{"formula": "cubic Rb2PtCl6(111) covered by trigonal NiTe2(0001)", "xc": "r²SCAN+rVV10 with HSE06 band edges", "remark": "this method failed a lab check: a barrier's change between two metals on one substrate", "E_c − E_F at the interface [eV]": 0.50, "E_F − E_v at the interface [eV]": 2.51}
{"formula": "film of orthorhombic PtSi(100) on orthorhombic Sb2S3(100)", "xc": "r²SCAN+rVV10", "remark": "this method failed a lab check: work of separation", "interface separation energy [J/m2]": 0.98}
{"formula": "film of hexagonal Ti5Si3(10-11) on rhombohedral Ag3AsSe3(11-20)", "xc": "r²SCAN+rVV10", "minimum interfacial distance [Å]": 2.41, "interface dipole potential step ΔV [eV]": -1.37}
{"formula": "film of B2 HoMg(110) on tetragonal Ni3P(110)", "xc": "r²SCAN+rVV10", "interface separation energy [J/m2]": 3.07, "minimum interfacial distance [Å]": 2.50, "work function of HoMg minus that of Ni3P [eV]": -1.14}
{"formula": "Si(110) with a Ni2Si overlayer, with In segregation", "xc": "r2SCAN", "interface energy [J/m2]": 1.07}
{"formula": "Ge(111) with an YRh5 overlayer", "xc": "r²SCAN with HSE06 band edges", "remark": "this method failed its lab check", "E_c − E_F at the interface [eV]": 0.63, "E_F − E_v at the interface [eV]": 0.03}
{"formula": "film of cubic Lu2O3(110) on fluorite-type NiSi2(110)", "xc": "r²SCAN+rVV10", "remark": "carriers leaked into the film; an idealized interface; this method failed its lab check", "reciprocal of the frozen-ion interface capacitance per unit area [m²/F]": 2.2, "EOT adder in the frozen-ion approximation [Å]": 0.7}
{"formula": "Si(110) with an α-FeSi2 overlayer, with B segregation", "xc": "r2SCAN", "interface energy [J/m2]": 1.41}
{"formula": "P4/mmm TiAl(110) on I-42d CdSnAs2(100)", "xc": "r²SCAN+rVV10", "minimum interfacial distance [Å]": 2.46, "interface dipole potential step ΔV [eV]": -0.31}
{"formula": "Pm-3m SrHg(100) on C2/m As2Te3(100)", "xc": "r²SCAN+rVV10 with HSE06 band edges", "remark": "this method failed a lab check: a barrier's change between two metals on one substrate", "E_c − E_F at the interface [eV]": -0.02, "E_F − E_v at the interface [eV]": 0.69}
{"formula": "NiAl(110) coating on LaAlO3(10−14)", "xc": "r²SCAN+rVV10", "equilibrium interfacial distance d_0 [Å]": 2.10}
{"formula": "Fm-3m Pd(100) on C2/c V2Se9(110)", "xc": "r²SCAN+rVV10", "remark": "this method failed a lab check: work of separation", "interface separation energy [J/m2]": 2.18}